Computed values

formula, symmetry, case, method, remark, result
4-cation-layer brookite TiO2(210) slab in vacuum, -, "indexed with a = 9.2 Å, b = 5.4 Å, c = 5.1 Å, coverage of 4 H2O per 73 Å² on each surface", r²SCAN on r²SCAN+rVV10 geometries, the same calculation in r2SCAN+rVV10 missed its lab check, "surface energy γ (mean of both faces, relative to the crystal and free H2O at 0 K) -0.1 J/m^2; binding energy per adsorbed H2O relative to the pristine film (negative for favorable binding) -1.155 eV"
ordered Hf0.5Zr0.5O2, No. 7, "Zn atom occupying a Hf lattice site, spin-polarized, total moment 0 μB at charge state 0 and 1 μB at charge state -1", hybrid DFT (HSE06), one charge is never the lowest (negative U), (0/−) charge transition level above the VBM 1.79 eV; (0/−) charge transition level below the CBM 3.83 eV
α-cristobalite SiO2(101) with 4.9 single silanols per nm², -, "band of the antisymmetric deformation of CH3 bonded to C (mixed with the scissor of CH2 bonded to C and N; 13 modes per cell) at the reacting site after the step O-H* + Hf(NEt2)4 → O-Hf(NEt2)3* + HNEt2, 1.6 nm² cell", DFT (PBEsol), such values missed their lab check in r2SCAN+rVV10; the product may have lower forms, ω_harm (intensity-weighted mean) 1413 1/cm
amorphous GaZnO_x (Ga/Zn = 5/1), -, "Ga atom (neighbours O at 1.88, 1.90, 1.94, 1.96 and 2.05 Å; nearest metal Ga at 2.92 Å), non-defective cell, melt-quench realization 7", HSE06 ΔSCF on r²SCAN geometries, not checked against measurements; a learned potential made the glass, ΔE_B(Ga 2p) with respect to the pristine-film Ga average 0.06 eV
hexagonal Ti2AlN, No. 194, "MAX phase, (10-10)[-12-10] shear, other stresses relaxed", DFT (r2SCAN), -, strain along the plane normal under 21% shear 3.1 %; strain along the plane normal under 24.5% shear 3.9 %; strain along the plane normal under 26.2% shear 4.3 %; strain along the plane normal under 28% shear 4.7 %
(10-10) face of GaN with one F adsorbed on each topmost Ga site and one H on each topmost N site, -, "etch step *GaF + *NH + HCl(g) → *GaF-Cl + *NH-H (HCl splitting its H-Cl bond over GaF and NH), cell area 0.99 nm²", HSE06-D3(BJ)//r²SCAN+rVV10, not checked against measurements, adsorption energy E_ads before reaction (negative = exothermic) -0.48 eV; product energy minus the sum of the isolated reactant energies 0.95 eV
monoclinic InGaZnO4, No. 10, "N–H defect pair (N_{O}–H_{i}), with an ordered cation distribution, O site with local environment 2 Ga + 2 Zn, mean neighbour distance 2.03 Å, net spin moment 1 μB when the charge is +1 and 0 μB when it is 0, in a metastable geometry when it is 0", DD-r²SCAN, one charge is never the lowest (negative U); the pair isn't bound at some charges; such values missed their lab check, FWHM at 0 K of the luminescence from electron capture by a centre of charge +1 0.44 eV; PL band width W(0 K) for hole capture by the 0 state 0.41 eV
clean Pt(111) surface, -, "Ga atom (in C2H6Ga; bonded to 2 C, and to 3 Pt of the surface) of the adsorbed product of the step GaMe3 → GaMe2* + Me*, adsorbed at a surface density of 0.94 × 10¹⁴ per cm²", RPBE ΔSCF on r²SCAN+rVV10 geometries, "its lab check passed, but had no case like this; the program warned about the relaxation's electronic state; its calibration, in a metal, may not carry over; the product may have lower forms", "Ga 2p3/2 core-level binding energy (CLBE, Fermi-level reference, aligned to one measured peak) 1115.86 eV"
Pd2Si, P-62m, "Fe2P-type structure, in tension along [0001], other stresses relaxed", DFT (r2SCAN), -, elastic strain energy per atom under a tensile strain of 1% 0.3 meV per atom; elastic strain energy per atom under a tensile strain of 2.5% 2.0 meV per atom; elastic strain energy per atom under a tensile strain of 5% 8.1 meV per atom; elastic strain energy per atom under a tensile strain of 7.5% 17.9 meV per atom; elastic strain energy per atom under a tensile strain of 10% 32.4 meV per atom
rhombohedral LaAlO3, R-3c, interstitial Ta, DFT (r2SCAN), the spin is unsure; a lower state may be missing; the guest may have taken a host atom's site; this charge state isn't settled, "local magnetic moment on the Ta atom in charge state +4, within its PAW sphere 0.02 Bohr magnetons"
an S vacancy with added N near the interface of amorphous HfO2 on monolayer MoS2, -, 1.5 Å into the monolayer MoS2 from interface 1, r²SCAN+rVV10, one site in one model; not checked against measurements, "ΔE_rxn for passivation against N2 molecules at a mid-gap E_F of monolayer MoS2 (negative exothermic) -1.30 eV; passivation reaction energy (negative if exothermic) from NH3, releasing 3/2 H2 (Fermi level at mid-gap of monolayer MoS2) -0.30 eV"
Ni3Sn4, C2/m, "Ni3Sn4-type structure, axes b < c < a, β = 105°, in tension along [100], other stresses relaxed", DFT (PBEsol), -, true stress at 1% elongation 1.47 GPa; true stress at 2.5% elongation 3.48 GPa; true stress at 5% elongation 6.55 GPa; true stress at 7.5% elongation 9.18 GPa; true stress at 10% elongation 11.1 GPa; true stress at 12% elongation 12.1 GPa
H2O2/chlorinated m-HfO2(-111) with 2.3 terminal + 6.9 bridging Cl nm⁻², -, "molecular adsorption, coverage 0.76 nm⁻²", HSE06-D3//r²SCAN+rVV10, not checked against measurements, "adsorption energy, negative when adsorption is favourable -0.37 eV"
2H-AlN, -, "C–vacancy defect pair (C_{N}–v_{Al}), spin magnetic moments of 1 and 0 μB in charge states +1 and 0, respectively, metastable in charge state +1", DFT (r2SCAN), "it has rearranged away from the named sites; one charge is never the lowest (negative U); the same atoms are lower as another defect; such barriers missed their lab check, and real ones can be far lower", "classical e⁻ capture barrier (CCD curve crossing, q_initial = +1) 1.74 eV; E_b (Marcus), electron capture, q = +1 1.95 eV; E_b,p (classical, CC diagram, q = 0 before capture) 0.43 eV; Marcus hole-capture barrier, q = 0 0.15 eV"
zincblende InP, -, "C–vacancy defect pair (C_{P}–v_{P}), charge +2, Cs symmetry, local vibrational mode: the 2nd highest of 3", DFT (r2SCAN), -, "ν_harm 539 1/cm; ω_harm (64-site cell, 1 k-point) 544 1/cm; harmonic frequency with ¹³C substituted for ¹²C at the defect C atom 519 1/cm"
"aqueous conversion of [Fe(CH2N5)(OH)(H2O)4] (octahedral, quintet, ligand bound by 1 ring N) to [Fe(CH2N5)(OH)(H2O)2] (tetrahedral, quintet, ligand bound by 1 ring N)", -, "balanced by liquid water; ligand, in any protonation state: 5-aminotetrazolate", ωB97M-V/SMD//B3LYP-D4 with no outer waters, not checked against measurements, standard free energy change ΔG° at 25 °C 6.4 kJ/mol